Computed values

* Sr(SCN)₂ (space group #12): HSE06, on the structure from r²SCAN+rVV10, of the electrons alone, at long wavelengths index of refraction calculated with HSE06 1.794, HSE06-calculated refractive-index anisotropy Δn 0.494
* CuHgSCl (space group #51): r²SCAN+D4, averaged at 300 K average hole effective mass 1.14 mₑ
* CsLiTiSe₃ (space group #36): r²SCAN high-frequency relative permittivity 6.75
* Sr₂PdTiO₆ (space group #12): PBEsol density 5.99 g/cm^3
* In₃AsSe₃ (space group #8): r²SCAN+rVV10 volume 28.5 A^3/atom
* KCoC₄O₄ (space group #146): r²SCAN+rVV10 net spin moment 0.00 μ_B/atom
* LiNbWO₆ (space group #146): HSE06 calculated VBM–CBM gap 4.51 eV
* Al₂WO₆ (space group #162): r²SCAN+rVV10 with independent particles and G0W0's gap, at long wavelengths long-wavelength birefringence in the independent-particle approximation 0.091, independent-particle refractive index in the long-wavelength limit 2.17
* PbZr3Se4 (space group P-6m2): PBEsol formation enthalpy -1.22 eV/atom
* Zr2Nb6C7 (space group P4332): r²SCAN net spin moment 0.00 μ_B/atom
* Ca₄SbBr₅ (space group #12): r²SCAN+rVV10 calculated Kane energy at the minimum direct band gap 1.07 eV
* LiAl₂ (space group #139), wavelength: 633, thickness: 10: PBEsol smallest principal value of ħω_p 5.57 eV, second-highest principal plasma energy divided by the highest 1, R(633 nm) 75 %, plasmonic quality factor −ε1/ε2 at 633 nm 0.56, CIE 1976 lightness (L*) 91, a* -1